First-principles data

[PBE0] CuZr3(P2O7)4 (P1): theoretical band gap = 2.20 eV
[G0W0 with spin-orbit coupling] Cd3TeS2 (Fdd2): theoretical band gap = 1.82 eV